chromium heminitride (Cr2N) (P-31m) by MS2 → energy of formation -0.36 eV/atom; vs lab value: formation enthalpy = -114 kJ/mol, or -0.394 eV/atom (298 K)
calcium zinc oxysulfide (CaZnOS) (P6_3mc) by r²SCAN → energy of formation -2.10 eV/atom
Ni2ZrSn (Fm-3m) by HSE06 → energy of formation -0.59 eV/atom
rock-salt YS (Fm-3m) by r²SCAN → energy of formation -2.26 eV/atom
fluorite-type LuH2 (Fm-3m) by r²SCAN → energy of formation -0.76 eV/atom; vs lab value: formation enthalpy = -208 kJ/mol
LiSrAlF6 (P-31c) by BLYP → energy of formation -3.74 eV/atom
antimony sesquioxide (Sb2O3) (Fd-3m) by r²SCAN → energy of formation -1.41 eV/atom; vs lab value: formation enthalpy = -708.8 kJ/mol (cubic, 298 K)
PbCu2O2 (C2/c) by HSE06+D3 → energy of formation -0.65 eV/atom